Relaxed structures from a DFT study of NH2 adsorbed on Al/Cu-terminated θ-CuAl2(101)

They can include metastable forms and reference structures, such as a clean host or a free molecule. Learned potentials proposed many of the starting structures, and made any amorphous part.

A slab (Al48Cu24H2N), relaxed in rev-vdW-DF2 with the first 30 atoms held:
75
Lattice="12.0884 0 0 -3.0221 11.6434 0 0 0 22.5" pbc="T T F"
Al 3.979 2.763 6
Al 10.023 2.763 6
Al 0.957 6.644 6
Al 7.001 6.644 6
Al -2.065 10.525 6
Al 3.979 10.525 6
Cu 0 1.254 6.348
Cu 6.044 1.254 6.348
Cu 3.022 5.135 6.348
Cu 9.066 5.135 6.348
Cu 0 9.016 6.348
Cu 6.044 9.016 6.348
Al 0.957 3.626 6.696
Al 7.001 3.626 6.696
Al 3.979 7.507 6.696
Al 10.023 7.507 6.696
Al 0.957 11.388 6.696
Al 7.001 11.388 6.696
Al 2.065 1.235 7.896
Al 8.11 1.235 7.896
Al -0.957 5.116 7.896
Al 5.088 5.116 7.896
Al 2.065 8.997 7.896
Al 8.11 8.997 7.896
Cu 3.022 3.607 8.244
Cu 9.066 3.607 8.244
Cu 0 7.488 8.244
Cu 6.044 7.488 8.244
Cu 3.022 11.369 8.244
Cu 9.066 11.369 8.244
Al 5.09 2.092 8.594
Al 11.116 2.074 8.594
Al 2.062 5.959 8.61
Al 8.065 5.953 8.582
Al -0.977 9.843 8.593
Al 5.081 9.859 8.591
Al 10.025 7.439 9.747
Al 3.978 7.492 9.712
Al 0.967 11.333 9.749
Al 0.971 3.556 9.762
Al 7.008 3.573 9.823
Al 7.022 11.323 9.763
Cu 3.011 2.042 10.143
Cu 9.055 2.029 10.144
Cu -0.006 5.923 10.145
Cu 3.006 9.815 10.132
Cu 9.048 9.794 10.144
Cu 6.003 5.933 10.189
Al 0.958 0.49 10.506
Al 7.039 0.469 10.485
Al 10.074 4.337 10.499
Al 4.013 4.369 10.5
Al 6.981 8.249 10.527
Al 0.951 8.278 10.492
Al 8.133 5.878 11.519
Al 5.067 1.961 11.608
Al 11.084 1.982 11.658
Al 2.026 5.896 11.659
Al 5.006 9.725 11.708
Al -1.011 9.762 11.66
Cu 3.038 0.43 12.028
Cu 9.103 0.383 12.033
Cu 0.038 4.305 12.036
Cu 2.975 8.232 12.018
Cu 9.097 8.177 12.033
Cu 6.13 4.255 12.133
Al 1.654 2.5 12.343
Al -1.331 6.405 12.34
Al 4.664 6.559 12.268
Al 7.702 10.24 12.349
Al 1.657 10.309 12.345
Al 7.727 2.424 12.369
N 5.413 5.503 13.638
H 6.184 5.894 14.186
H 4.771 5.049 14.293

A slab (Al48Cu24H2N), relaxed in rev-vdW-DF2 with the first 30 atoms held:
75
Lattice="12.0884 0 0 -3.0221 11.6434 0 0 0 22.5" pbc="T T F"
Al 3.979 2.763 6
Al 10.023 2.763 6
Al 0.957 6.644 6
Al 7.001 6.644 6
Al -2.065 10.525 6
Al 3.979 10.525 6
Cu 0 1.254 6.348
Cu 6.044 1.254 6.348
Cu 3.022 5.135 6.348
Cu 9.066 5.135 6.348
Cu 0 9.016 6.348
Cu 6.044 9.016 6.348
Al 0.957 3.626 6.696
Al 7.001 3.626 6.696
Al 3.979 7.507 6.696
Al 10.023 7.507 6.696
Al 0.957 11.388 6.696
Al 7.001 11.388 6.696
Al 2.065 1.235 7.896
Al 8.11 1.235 7.896
Al -0.957 5.116 7.896
Al 5.088 5.116 7.896
Al 2.065 8.997 7.896
Al 8.11 8.997 7.896
Cu 3.022 3.607 8.244
Cu 9.066 3.607 8.244
Cu 0 7.488 8.244
Cu 6.044 7.488 8.244
Cu 3.022 11.369 8.244
Cu 9.066 11.369 8.244
Al 5.063 2.087 8.589
Al 11.101 2.068 8.614
Al 2.057 5.963 8.597
Al 8.095 5.97 8.581
Al -0.993 9.837 8.578
Al 5.07 9.852 8.593
Al 0.943 3.57 9.73
Al 7.003 3.575 9.746
Al 0.968 11.324 9.676
Al 10.031 7.448 9.751
Al 3.992 7.462 9.752
Al 6.994 11.333 9.766
Cu -0.005 5.925 10.138
Cu 6.04 5.94 10.134
Cu 9.035 9.806 10.14
Cu 9.016 2.049 10.168
Cu 3.03 2.062 10.209
Cu 3.005 9.821 10.154
Al 0.924 0.538 10.527
Al 4.039 4.376 10.472
Al 10.065 4.373 10.513
Al 0.977 8.252 10.493
Al 6.996 8.268 10.51
Al 6.865 0.562 10.567
Al 8.105 5.886 11.626
Al -1.027 9.681 11.64
Al 5.04 9.779 11.64
Al 11.125 2.039 11.699
Al 2.02 5.9 11.668
Cu 3.01 0.277 11.869
Cu 9.057 0.45 12.037
Cu 0.043 4.322 12.047
Cu 6.113 4.368 12.016
Cu 3.048 8.186 12.027
Cu 9.066 8.192 12.037
Al 4.85 2.135 12.099
Al 2.137 3.118 12.327
Al -1.326 6.434 12.343
Al 4.738 6.449 12.337
Al 1.686 10.28 12.34
Al 7.706 10.313 12.338
Al 7.654 2.532 12.358
N 3.582 2.698 13.599
H 3.331 1.938 14.245
H 3.926 3.48 14.173

A slab (Al48Cu24H2N), relaxed in rev-vdW-DF2 with the first 30 atoms held:
75
Lattice="12.0884 0 0 -3.0221 11.6434 0 0 0 22.5" pbc="T T F"
Al 3.979 2.763 6
Al 10.023 2.763 6
Al 0.957 6.644 6
Al 7.001 6.644 6
Al -2.065 10.525 6
Al 3.979 10.525 6
Cu 0 1.254 6.348
Cu 6.044 1.254 6.348
Cu 3.022 5.135 6.348
Cu 9.066 5.135 6.348
Cu 0 9.016 6.348
Cu 6.044 9.016 6.348
Al 0.957 3.626 6.696
Al 7.001 3.626 6.696
Al 3.979 7.507 6.696
Al 10.023 7.507 6.696
Al 0.957 11.388 6.696
Al 7.001 11.388 6.696
Al 2.065 1.235 7.896
Al 8.11 1.235 7.896
Al -0.957 5.116 7.896
Al 5.088 5.116 7.896
Al 2.065 8.997 7.896
Al 8.11 8.997 7.896
Cu 3.022 3.607 8.244
Cu 9.066 3.607 8.244
Cu 0 7.488 8.244
Cu 6.044 7.488 8.244
Cu 3.022 11.369 8.244
Cu 9.066 11.369 8.244
Al 5.063 2.087 8.589
Al 11.099 2.068 8.613
Al 2.056 5.963 8.596
Al 8.095 5.971 8.581
Al -0.994 9.837 8.577
Al 5.07 9.853 8.592
Al 0.941 3.571 9.73
Al 7.003 3.576 9.748
Al 0.967 11.323 9.676
Al 10.031 7.448 9.751
Al 3.991 7.463 9.751
Al 6.994 11.334 9.767
Cu -0.005 5.926 10.139
Cu 6.04 5.94 10.134
Cu 9.034 9.807 10.14
Cu 9.014 2.05 10.169
Cu 3.029 2.063 10.21
Cu 3.005 9.821 10.154
Al 0.924 0.539 10.526
Al 4.038 4.375 10.471
Al 10.065 4.374 10.515
Al 0.976 8.252 10.495
Al 6.996 8.269 10.508
Al 6.863 0.561 10.571
Al 8.104 5.888 11.628
Al -1.028 9.682 11.639
Al 5.039 9.779 11.64
Al 11.127 2.04 11.697
Al 2.021 5.899 11.668
Cu 3.008 0.278 11.867
Cu 9.058 0.45 12.038
Cu 0.044 4.325 12.048
Cu 6.11 4.37 12.019
Cu 3.046 8.185 12.027
Cu 9.064 8.192 12.036
Al 4.848 2.136 12.101
Al 2.135 3.117 12.329
Al -1.325 6.438 12.343
Al 4.737 6.452 12.333
Al 1.686 10.282 12.34
Al 7.704 10.312 12.34
Al 7.649 2.53 12.358
N 3.581 2.7 13.601
H 3.331 1.942 14.25
H 3.925 3.483 14.172
